At the PBEsol on rescaled r²SCAN geometries level, an extra O atom in amorphous W2C (in one cell, at the highest saddle of the easiest endless path, with nearby atoms W 1.95, W 1.99, W 2.07, W 2.38, W 2.47 Å away, without zero-point energy) (remark: not checked against measurements; for H in metallic glasses such barriers are mostly above the measured ones; a learned potential made the glass) shows a diffusion activation energy of 2.76 eV. At the RPBE on rescaled r²SCAN geometries level, one additional B atom incorporated in an amorphous Ta4N5 matrix (in one cell, at the highest saddle of the easiest endless path, with nearby atoms N 1.44, N 1.46, Ta 2.36, Ta 2.39, Ta 2.41, Ta 2.62, Ta 2.77 Å away, without zero-point energy) (remark: not checked against measurements; a most stable site has a host atom moved to another place, and a lower one may have been missed; the chain of hops may not join up in DFT; for H in metallic glasses such barriers are mostly above the measured ones; a learned potential made the glass) shows a diffusion activation energy of 3.01 eV. According to RPBE on rescaled r²SCAN geometries, an extra C atom in amorphous Ta50C25N25 (mean over cells, without zero-point energy) (remark: not checked against measurements; a most stable site has a host atom moved to another place, and a lower one may have been missed; one hop may have a higher saddle; exchange with the host's own atoms wasn't searched, and may be easier; for H in metallic glasses such barriers are mostly above the measured ones; a learned potential made the glass) has a diffusion activation energy of 2.99 eV. At the PBEsol on rescaled r²SCAN geometries level, one additional B atom incorporated in an amorphous Ti42Si8N50 matrix (mean over cells, without zero-point energy) (remark: not checked against measurements; a most stable site has a host atom moved to another place, and a lower one may have been missed; the glass itself settled at a site, which makes this unsure; a cell of the glass isn't fully settled; the settled glass's own saddles weren't calculated, which makes the barrier unsure; an unconverged hop may be higher; for H in metallic glasses such barriers are mostly above the measured ones; a learned potential made the glass) shows a diffusion activation energy of 2.94 eV. At the r²SCAN level, an extra Cl atom in amorphous W64B20N16 (in one cell, at the highest saddle of the easiest endless path, with nearby atoms W 2.22, W 2.27, W 2.31, W 2.44, N 2.53, N 2.55, W 2.57 Å away, without zero-point energy) (remark: not checked against measurements; a most stable site has a host atom moved to another place, and a lower one may have been missed; an unconverged hop may be higher; for H in metallic glasses such barriers are mostly above the measured ones; a learned potential made the glass) shows a diffusion activation energy of 5.05 eV. According to PBEsol on rescaled r²SCAN geometries, one additional F atom incorporated in an amorphous Ru72B28 matrix (in one cell, at the highest saddle of the easiest endless path, with nearby atoms B 1.89, Ru 2.11, Ru 2.22, Ru 2.27, Ru 2.28 Å away, without zero-point energy) (remark: not checked against measurements; a most stable site has a host atom moved to another place, and a lower one may have been missed; for H in metallic glasses such barriers are mostly above the measured ones; a learned potential made the glass) has a diffusion activation energy of 2.38 eV. At the PBEsol on rescaled r²SCAN geometries level, an extra Br atom in amorphous WSi2 (in one cell, at the highest saddle of the easiest endless path, with nearby atoms Si 2.40, W 2.48, Si 2.50, Si 2.57, Si 2.72 Å away, without zero-point energy) (remark: not checked against measurements; a site's energy may be too low, if the glass itself settled; a most stable site has a host atom moved to another place, and a lower one may have been missed; for H in metallic glasses such barriers are mostly above the measured ones; a learned potential made the glass) shows a diffusion activation energy of 3.91 eV. At the PBEsol on rescaled r²SCAN geometries level, an extra B atom in amorphous Ta2N (in one cell, at the highest saddle of the easiest endless path, with nearby atoms N 1.55, Ta 2.19, Ta 2.20, Ta 2.31, Ta 2.33, Ta 2.34, Ta 2.77 Å away, without zero-point energy) (remark: not checked against measurements; a most stable site has a host atom moved to another place, and a lower one may have been missed; an unconverged hop may be higher; for H in metallic glasses such barriers are mostly above the measured ones; a learned potential made the glass) shows a diffusion activation energy of 2.77 eV. According to PBEsol on rescaled r²SCAN geometries, an extra He atom in amorphous Ti35Al15N50 (mean over cells, without zero-point energy) (remark: not checked against measurements; the glass itself settled at a site, which makes this unsure; leaves out a cell with no converged saddle; for H in metallic glasses such barriers are mostly above the measured ones; a learned potential made the glass) has a diffusion activation energy of 1.95 eV. According to RPBE on rescaled r²SCAN geometries, one additional O atom incorporated in an amorphous W2N matrix (in one cell, at the highest saddle of the easiest endless path, with nearby atoms W 1.96, W 2.03, W 2.05 Å away, without zero-point energy) (remark: not checked against measurements; a cell of the glass isn't fully settled; the settled glass's own saddles weren't calculated, which makes the barrier unsure; a most stable site has a host atom moved to another place, and a lower one may have been missed; one hop may have a higher saddle; for H in metallic glasses such barriers are mostly above the measured ones; a learned potential made the glass) has a diffusion activation energy of 2.03 eV. At the PBEsol on rescaled r²SCAN geometries level, an extra F atom in amorphous TaC (in one cell, at the highest saddle of the easiest endless path, with nearby atoms Ta 1.97, Ta 2.12, C 2.15 Å away, without zero-point energy) (remark: not checked against measurements; a site's energy may be too low, if the glass itself settled; a most stable site has a host atom moved to another place, and a lower one may have been missed; an unconverged hop may be higher; for H in metallic glasses such barriers are mostly above the measured ones; a learned potential made the glass) shows a diffusion activation energy of 3.74 eV. According to PBEsol on rescaled r²SCAN geometries, one additional C atom incorporated in an amorphous W64B20N16 matrix (in one cell, at the highest saddle of the easiest endless path, with nearby atoms W 1.95, W 1.97, W 2.04, W 2.48 Å away, without zero-point energy) (remark: not checked against measurements; a site's energy may be too low, if the glass itself settled; a most stable site has a host atom moved to another place, and a lower one may have been missed; for H in metallic glasses such barriers are mostly above the measured ones; a learned potential made the glass) has a diffusion activation energy of 3.10 eV. According to RPBE on rescaled r²SCAN geometries, one additional F atom incorporated in an amorphous Ru37Ta37N26 matrix (in one cell, at the highest saddle of the easiest endless path, with nearby atoms Ta 2.07, Ta 2.12, Ru 2.17 Å away, without zero-point energy) (remark: not checked against measurements; a most stable site has a host atom moved to another place, and a lower one may have been missed; for H in metallic glasses such barriers are mostly above the measured ones; a learned potential made the glass) has a diffusion activation energy of 2.67 eV. According to RPBE on rescaled r²SCAN geometries, one additional Cl atom incorporated in an amorphous W2N matrix (mean over cells, without zero-point energy) (remark: not checked against measurements; the glass itself settled at a site, which makes this unsure; a cell of the glass isn't fully settled; the settled glass's own saddles weren't calculated, which makes the barrier unsure; a most stable site has a host atom moved to another place, and a lower one may have been missed; an unconverged hop may be higher; the glass itself settled at a saddle, which makes this unsure; leaves out a cell with no converged saddle; for H in metallic glasses such barriers are mostly above the measured ones; a learned potential made the glass) has a diffusion activation energy of 3.64 eV.